First-principles data

r2SCAN run on Y23AgAl8O48 (No. 6), gap: HSE06, wavelength: 589, thickness: 500 finished: calculated EP at the smallest direct gap = 0.00 eV
r2SCAN run on Tl2TiO5 (No. 62), gap: HSE06, wavelength: 589, thickness: 500 finished: calculated EP at the smallest direct gap = 0.00 eV
r2SCAN run on β-yttrium fluoride, gap: HSE06, wavelength: 589, thickness: 500 finished: calculated EP at the smallest direct gap = 0.02 eV
r²SCAN+rVV10 run on Au2SiS3 (No. 2), gap: HSE06, wavelength: 589, thickness: 500 finished: calculated EP at the smallest direct gap = 0.69 eV
r2SCAN run on BaNb2O4 (No. 57), gap: HSE06, wavelength: 589, thickness: 500 finished: calculated EP at the smallest direct gap = 0.52 eV
r2SCAN run on antifluorite lithium oxide, gap: HSE06, wavelength: 355, thickness: 500 finished: calculated EP at the smallest direct gap = 7.04 eV
r²SCAN+rVV10 run on Cu2SiSe3 (No. 36), gap: HSE06, wavelength: 589, thickness: 500 finished: calculated EP at the smallest direct gap = 3.11 eV
r2SCAN run on AlP (Pbca), gap: HSE06, wavelength: 589, thickness: 500 finished: calculated EP at the smallest direct gap = 0.00 eV
r2SCAN run on full-Heusler Fe2TiSi, gap: G0W0, wavelength: 589, thickness: 500 finished: calculated EP at the smallest direct gap = 1.04 eV
r2SCAN run on Cu12Ga5Al7S24 (No. 1), gap: HSE06, wavelength: 589, thickness: 500 finished: calculated EP at the smallest direct gap = 1.25 eV
r2SCAN run on B3AsP2 (No. 36), gap: HSE06, wavelength: 589, thickness: 500 finished: calculated EP at the smallest direct gap = 0.03 eV